Computed values

crystal; case; method; remark; result
gaseous AlCl(AsH3)⁻; doublet, anion of: (arsine)chloroaluminium; ωB97X-D3(BJ); -; "zero-point energy correction 0.629 eV; harmonic wavenumber of the highest-frequency mode 2247 cm^-1"
gaseous Mo(EtCp)(CO); name: carbonyl(ethylcyclopentadienyl)molybdenum; ωB97X-D3(BJ); -; zero-point energy correction 4.074 eV
gaseous GaBr3(SMe2)⁺; doublet, cation of: tribromo(dimethyl sulfide)gallium; ωB97X-D3(BJ); -; zero-point energy correction 2.213 eV
gaseous TiF4(C2H4)⁻; doublet, in loosely held pieces, anion of: (ethylene)tetrafluorotitanium; ωB97X-D3(BJ); -; zero-point energy correction 1.632 eV
gaseous AlMe3(CO)⁺; doublet, cation of: carbonyltrimethylaluminium; ωB97X-D3(BJ); -; zero-point energy correction 3.062 eV
gaseous Rh(MeCp)2⁻; triplet, anion of: bis(methylcyclopentadienyl)rhodium; ωB97X-D3(BJ); a ground state's spin is unsure; zero-point energy correction 5.960 eV
gaseous ZrCl2(NMe2)2⁺; doublet, cation of: dichlorobis(dimethylamido)zirconium; ωB97X-D3(BJ); -; zero-point energy correction 4.501 eV
gaseous FeI2⁺; sextet, cation of: iron diiodide; ωB97X-D3(BJ); a ground state's spin is unsure; zero-point energy correction 0.042 eV
gaseous SiCl2I; name: dichloroiodosilyl radical; ωB97X-D3(BJ); -; zero-point energy correction 0.122 eV
gaseous InMe(CF3); name: methyl(trifluoromethyl)indium; ωB97X-D3(BJ); -; zero-point energy correction 1.303 eV
gaseous Rh(CO)(PF3); name: carbonyl(trifluorophosphine)rhodium; ωB97X-D3(BJ); -; "zero-point energy correction 0.492 eV; smallest harmonic wavenumber 29 cm^-1; harmonic wavenumber of the highest-frequency mode 2123 cm^-1"
gaseous Nb(O)H2⁺; triplet, rearranged, cation of: dihydridooxoniobium; ωB97X-D3(BJ); a ground state's spin is unsure; zero-point energy correction 0.468 eV
gaseous MoO2ClBr; name: bromochlorodioxomolybdenum; ωB97X-D3(BJ); -; "zero-point energy correction 0.252 eV; smallest harmonic wavenumber 103 cm^-1; harmonic wavenumber of the highest-frequency mode 1111 cm^-1"
gaseous MoCpCl(CO)⁻; doublet, anion of: carbonylchloro(cyclopentadienyl)molybdenum; ωB97X-D3(BJ); -; zero-point energy correction 2.568 eV
gaseous GaO2; name: gallium dioxide; ωB97X-D3(BJ); -; zero-point energy correction 0.125 eV
gaseous H2CS⁺; doublet, cation of: thioformaldehyde; ωB97X-D3(BJ); -; zero-point energy correction 0.653 eV
gaseous SiMe2(OSiMe3)⁻; singlet, anion of: dimethyl(trimethylsiloxo)silicon; ωB97X-D3(BJ); -; zero-point energy correction 5.112 eV
gaseous GaCl3(NCMe)⁺; doublet, cation of: (acetonitrile)trichlorogallium; ωB97X-D3(BJ); -; zero-point energy correction 1.396 eV
gaseous RuCpH(CO)2; name: dicarbonyl(cyclopentadienyl)hydridoruthenium; ωB97X-D3(BJ); -; zero-point energy correction 3.026 eV
gaseous BI2; name: boron diiodide; ωB97X-D3(BJ); -; zero-point energy correction 0.086 eV
gaseous SiFBr2⁻; singlet, anion of: dibromofluorosilyl radical; ωB97X-D3(BJ); -; zero-point energy correction 0.119 eV
gaseous SnHF⁺; doublet, cation of: fluorohydridotin; ωB97X-D3(BJ); -; zero-point energy correction 0.159 eV
gaseous SnMe2(iPr)⁺; singlet, cation of: isopropyldimethyltin; ωB97X-D3(BJ); -; zero-point energy correction 4.517 eV
gaseous CoF2Cl⁻; quartet, anion of: chlorodifluorocobalt; ωB97X-D3(BJ); -; zero-point energy correction 0.107 eV